A Bi_Hg center in monoclinic Cu2HgSiSTe3 (Cm, monoclinic) (1 out of 4) was studied in BEEF-vdW, where its calculated highest occupied to lowest unoccupied eigenvalue gap equals 0.000 eV.
Within r2SCAN+rVV10, Cl substituting for S (site 5 of 5) in Pb2Sn2HgS5 (Cm) (1 in 15) is found to have a substitutional energy of -0.21 eV.
Within r2SCAN+rVV10, a sheet of MnTeMoO6 (P21212) (1 layer) (remark: not the ground state) is found to have a CBM depth below vacuum of 4.79 eV.
A Fe_Cu center in chalcopyrite CuBSe2 (1 out of 8) was studied in DFT (r2SCAN), where its length of lattice vector a equals 5.291 Å, its unit-cell parameter c equals 9.684 Å, its avg. dopant–NN distance (4 neighbors) equals 2.388 Å and its volumetric strain based on volume per atom equals 0.286 %.
orthorhombic Y2IrSi(010) surface (Amm2, orthorhombic) (t_film = 6.2 Å) was studied in HSE12, where its calculated VBM–CBM gap equals 0.00 eV.
Within SCAN+rVV10, a neutral vanadium antisite on the Ti site (site 3 of 3) in trigonal Ti3VC2P2 (P3m1, trigonal) (32-atom simulation cell, with respect to the elemental phases) (remark: doubtful: it includes the strain energy of another functional's geometry) is found to have a defect formation energy of 0.77 eV.
The (001) surface of Ta6RhPt5 (Immm) (11.8 Å film) was studied in hybrid DFT (HSE06), where its calculated VBM–CBM gap equals 0.00 eV.
MgCdSSe (Cm) was studied in DFT (LDA) (remark: doubtful: it includes the strain energy of another functional's geometry), where its formation energy per atom equals -0.94 eV/atom.
Within HISS, Co4V2Si3Ge (Amm2) is found to have a calculated VBM–CBM gap of 0.00 eV.
hexagonal Hf2PdP2 (P63/mmc, hexagonal) was studied in MACE-MPA-0 (machine-learned potential), where its C44 equals 87.86 GPa, its isotropic Poisson ratio (VRH) equals 0.375, its aggregate compressional wave velocity VP equals 4.905 km s⁻¹, its speed of sound (shear waves, polycrystal) equals 2.196 km s⁻¹ and its ΘD (elastic) equals 287.7 K.
rhombohedral Ca4N2BrI (R-3m, rhombohedral) was studied in DFT (PBEsol), where its calculated smallest direct gap equals 2.337 eV.
Within DFT (r2SCAN), tetragonal YMnFeGe2(100) surface (I-4m2, tetragonal) (t_film = 7.8 Å) is found to have a D(E) averaged from about 0.2 eV below to about 0.2 eV above EF of 0.493 states/eV per atom, a spin polarization P close to the Fermi level of 19.29 % and a largest on-site spin moment of 3.787 Bohr magnetons.
A neutral Cs vacancy (site 1 of 2) in CsNiF3 (R3m) (30-atom cell, from the pure elements) was studied in r2SCAN+rVV10 (remark: doubtful: it includes the strain energy of another functional's geometry), where its defect formation energy equals 6.05 eV.
A (110) film of Ta5Mo4Co (about 9 Å thick, with Ru for the outermost Co) was studied in DFT (PBEsol), where its E_vac − EF equals 4.75 eV.
Within hybrid DFT (HSE06), LiCNS (Pnma) is found to have a calculated VBM–CBM gap of 4.82 eV.
A N_B center in cubic Co20Al3B6 (Fm-3m, cubic) (1 out of 6) was studied in DFT (r2SCAN), where its D(E) averaged from about 0.4 eV below to about 0.4 eV above EF equals 0.833 states/eV per atom, its spin polarization P close to the Fermi level equals -50.29 %, its net spin magnetization integrated over the cell equals 22.62 Bohr magnetons and its largest on-site spin moment equals 1.547 Bohr magnetons.
Within SCAN, Y3Si2 (P4/mbm) is found to have a formation energy per atom of -0.78 eV/atom.
orthorhombic RuWO5(110) surface (Pmma, orthorhombic) (t_film = 4.0 Å) was studied in HSE03+SOC, where its calculated VBM–CBM gap equals 0.00 eV.
Within DFT (PBEsol), a V_Eu^× center (site 1 of 2) in monoclinic Eu2SiS4 (europium thiosilicate) (P21/m, monoclinic) (supercell of 28 atoms) is found to have an average outward displacement of the defect's nearest neighbors of 0.076 Å and a greatest distance moved by any host atom of 0.247 Å.
Mn substituting for Ti in L12 TiIr3 (Pm-3m) (1 in 8) was studied in DFT (PBEsol), where its substitutional energy equals 2.47 eV.
A Ga_B center in tetragonal NaBH4 (sodium borohydride) (P42/nmc, tetragonal) (1 out of 8) was studied in r2SCAN+rVV10, where its calculated max. energy gap near EF equals 6.074 eV and its calculated highest occupied to lowest unoccupied eigenvalue gap equals 6.074 eV.
monoclinic Hf8C2N3 (C2/m, monoclinic) was studied in r2SCAN+SOC, where its D(E) averaged from about 0.4 eV below to about 0.4 eV above EF equals 0.403 states/eV per atom.
A neutral Ag-on-Sn antisite in ScAgSnS4 (Imma) (28-atom cell, from the pure elements) was studied in hybrid DFT (HSE06) (remark: doubtful: it includes the strain energy of another functional's geometry), where its defect formation energy equals 3.40 eV.
A neutral Sr vacancy in SrCaGa4 (F-43m) (48-atom cell) was studied in optB88-vdW (remark: doubtful), where its D(E) averaged from about 0.4 eV below to about 0.4 eV above EF equals 0.555 states/eV per atom.